Simulation summary

Compound	Space group	Method	ρ [g/cm³]	Nearest-neighbor distance averaged over all atoms [Å]	Lattice parameter along the a axis [Å]	c-axis length [Å]	Mean bond length between the Cd site and its 4 nearest neighbours [Å]
Cd4SSe2Te	I-42m	r2SCAN	5.420	2.616	6.178	12.32	2.675